First-principles data

Calculations on MgYCu4 (F-43m) with DFT (LDA) yield an energy of formation of -0.2 eV/atom.